Computed values

We ran HSE on a selenium dopant on an aluminum site in AlN glass (remark: this method missed its lab check in oxides; a learned potential made the glass) and found that its σ of the vertical level E − EV over sites, q = +2 → +1 is 0.24 eV and its σ of the vertical level E − EV over sites, q = +1 → 0 is 0.56 eV. When TaCrPt6 in P4/mmm is calculated with r2SCAN+SOC, the MAE per unit volume is 0.18 MJ/m³ and the magnetic anisotropy energy (MAE) is 0.13 meV per magnetic atom. When Pd8Au2S in P-1 is calculated with r²SCAN, the zz component of the Au electric-field-gradient tensor in its principal axis system is 2.31 ×10²¹ V/m², the ηQ(Au) is 0.51, the Au quadrupolar coupling constant CQ (absolute value) is 30.5 MHz and the highest ν_NQR(Au) is 15.9 MHz. When Ho(OH)2Cl in P2_1/m (at 300 K) is calculated with r2SCAN+rVV10, the c-axis κph within one 100 nm crystallite is 1.9 W/(m·K). When CuAlHfS4 in Imma is calculated with HSE06+SOC, the σ/τ at zero doping and T = 600 K is 0.00013 ×10¹⁸ per Ω m s and the σ/τ at zero doping and T = 900 K is 0.0082 ×10¹⁸ per Ω m s. We ran r²SCAN on 197Au Mössbauer spectroscopy of BaAgAuGa2 in Imm2 and found that its Au quadrupole splitting is 2.28 mm/s, its zz component of the Au electric-field-gradient tensor in its principal axis system is 21.2 ×10²¹ V/m² and its ηQ(Au) is 0.27. We ran HSE on silver in an interstitial position in Al3NO3 glass (remark: this method missed its lab check in oxides; a learned potential made the glass) and found that its σ of the vertical level E − EV over sites, q = 0 → +1 is 0.44 eV, its σ of the vertical level E − EV over sites, q = 0 → -1 is 0.32 eV and its σ of the vertical level E − EV over sites, q = -1 → 0 is 0.36 eV. When Ca vacancy in Ca5Si2O8(CO3) in P21/c (site 4e at 0.33 0.01 0.13) is calculated with HSE, the transition level ε(0/−1) measured from the VBM is 0.33 eV and the transition level ε(0/−1) measured down from the CBM is 6.07 eV. When K2NiMnS4 in Fddd is calculated with r2SCAN+SOC, the orbital moment μL of Mn for b-axis magnetisation is 0.004 μ_B, the orbital moment μL of Ni for spins parallel to the a axis is 0.076 μ_B and the orbital moment μL of Mn for spins parallel to the a axis is 0.006 μ_B. When FeRh3Al4 in P4/mmm is calculated with r2SCAN+SOC, the MAE per unit volume is -0.12 MJ/m³ and the magnetic anisotropy energy (MAE) is -0.076 meV per magnetic atom. We ran r²SCAN on iridium ditelluride in Pa-3 and found that its zz component of the Ir electric-field-gradient tensor in its principal axis system is -3.45 ×10²¹ V/m², its ηQ(Ir) is 0.00, its Ir quadrupolar coupling constant CQ (absolute value) is 68.2 MHz and its highest ν_NQR(Ir) is 34.1 MHz. When monolayer Bi2Te3 on NbN(100) is calculated with r2SCAN+rVV10 with HSE06 band edges (remark: this method failed a lab check: a barrier's change between two contacts, against spectra), the n-SBH is -1.121 eV and the p-SBH is 1.559 eV. We ran r²SCAN on HfAuZn3 in Pnma and found that its Au quadrupolar coupling constant CQ (absolute value) is 293 MHz and its highest ν_NQR(Au) is 157 MHz. When ordered Mg0.2Cd0.8Te in R3m is calculated with r2SCAN+SOC, the c-axis Seebeck coefficient αc (undoped, T = 600 K) is -896 μV/K and the c-axis Seebeck coefficient αc (undoped, T = 900 K) is -594 μV/K. We ran r2SCAN+rVV10 on SrIrSb2 in Cmcm and found that its zz component of the Ir electric-field-gradient tensor in its principal axis system is -8.44 ×10²¹ V/m² and its ηQ(Ir) is 0.17. When N on F's site in Sr2BN2F in Pnma is calculated with r2SCAN with HSE06 band edges (remark: further charges may be stable), the transition level ε(+3/+1) measured from the VBM is 0.07 eV.